r²SCAN predicts that the (111) surface of BaSr3Ti2Tc2O12 (P4/mmm) has a surface energy per unit area of 1.57 J/m2.